We ran r²SCAN on a Pd substitutional on Cu in NbMo$_4$Pt$_2$Cu (P-4m2, tetragonal) (1 of 4 replaced) and found that its electronic density of states near the Fermi level (within about 0.4 eV) is 0.752 states/eV per atom. We ran DFT-LDA on ordered ZnSe$_{0.25}$Te$_{0.25}$S$_{0.5}$ (Cm, monoclinic) and found that its volume is 21.3 Å^3/atom. When a neutral missing Ag atom (site 1 of 3) in YAg$_9$Bi$_2$ (C2/m, monoclinic) (36-atom simulation cell, with respect to the elemental phases) is calculated with r²SCAN, the E$_{form}$ is 0.21 eV. When marcasite-type NiSe2 (Pnnm) is calculated with HSE, the electronic density of states near the Fermi level (within about 0.2 eV) is 0.395 states/eV per atom.